Simulation summary

* MoOCl4* dissociation to MoCl4* + O* on B/Mo(110) with 23.2 B atoms/nm², 1.12 nm² cell: optB88-vdW//rev-vdW-DF2 (remark: the same calculation in rev-vdW-DF2 missed its lab check on clean surfaces' barriers; an earlier saddle may be higher) transition-state energy referenced to the vapor-phase reactant -1.14 eV
* decomposition of surface-bound CH3CH2CH3 to surface-bound CH3CH2CH2 and hydrogen adatom on Rh(211): RPBE//rev-vdW-DF2 transition-state energy referenced to the vapor-phase reactant 0.81 eV
* surface reaction CH3CH2OH(ad) → CH2CH2OH(ad) + H(ad) on ethylbenzene-modified Ru(0001) (1.3 molecules nm⁻²), 1.59 nm² cell, PhEt: ethylbenzene: r2SCAN+rVV10//rev-vdW-DF2 (remark: the same calculation in rev-vdW-DF2 missed its lab check on clean surfaces' barriers; any barrier to entering the layer is left out) transition-state energy referenced to the vapor-phase reactant -0.07 eV